Computed values

| Crystal | Case | Method | Remark | Defect level (+1/0) above E_V of a-InGaZnO4 [eV] |
|---|---|---|---|---|
| near-interface O vacancy with 2 N substituted for 2 O beside it, for amorphous SiO2 on amorphous InGaZnO4 | 3.3 Å into the amorphous InGaZnO4 from interface 1 | TASK | one site in one model; a metastable level in HSE06; the glass itself may hold the carrier; the same calculation in HSE06 missed its lab check | 0.33 |